{"formula": "α-cristobalite SiO₂(101) surface with 4.9 single silanol groups per nm²", "case": "band of the bend of CH bonded to two C and Hf (the 2nd highest in wavenumber of 6 such; one mode per cell) at the reacting site before the step O-Hf(C5H5)(NMe2)(OH)* + H2O → O-Hf(C5H5)(OH)2* + HNMe2 (earlier: HfCp(NMe2)3 binds at O-H and loses NMe2 as HNMe2, then H2O replaces the grafted group's NMe2 with OH, releasing HNMe2), 1.6 nm² cell", "xc": "rev-vdW-DF2", "remark": "not checked against measurements", "surface-normal component of the infrared intensity per cell [km/mol]": 0.1}
{"formula": "Si(001)-(2×1):H surface (termination intact outside the sites involved)", "case": "band of the bend of SiH bonded to Ge and two Si (2 modes per cell) at the reacting site after the step Si2H6(g) → Si2H5* + H* (at the two atoms of one dimer (bare Si and bare Ge)), 2.4 nm² cell", "xc": "r2SCAN+rVV10", "remark": "not checked against measurements; the product may have lower forms", "surface-normal component of the infrared intensity per cell [km/mol]": 0.9}
{"formula": "amorphous InGaZnO₄ with a surface OH density of 6.9 nm⁻²", "case": "band of the antisymmetric C-H stretch of CH3 bonded to C (4 modes per cell) at the reacting site before the step O-AlMe(OiPr)* + H2O → O-Al(OH)(OiPr)* + CH4 (earlier: AlMe2(OiPr) monomer binds at O-H and loses Me as CH4), 1.2 nm² cell", "xc": "DFT-PBEsol", "remark": "not checked against measurements; one small patch, and a learned potential made the glass; rough, from few k-points", "integrated IR absorption intensity per cell, summed over both in-plane polarisations [km/mol]": 40}
{"formula": "β-Si3N4(0001) with 6.0 NH2 and 6.0 NH per nm²", "case": "band of the symmetric N-H stretch of NH2 bonded to Si (one mode per cell) at the reacting site after the step N-HfCl(NH2)2* + NH3 → N-Hf(NH2)3* + HCl (earlier: HfCl4 binds at N-H and loses Cl as HCl, then NH3 replaces the grafted group's Cl with NH2, releasing HCl (twice)), 1.5 nm² cell", "xc": "DFT-PBEsol", "remark": "not checked against measurements; the product may have lower forms; rough, from few k-points", "integrated IR absorption intensity per cell, summed over both in-plane polarisations [km/mol]": 56}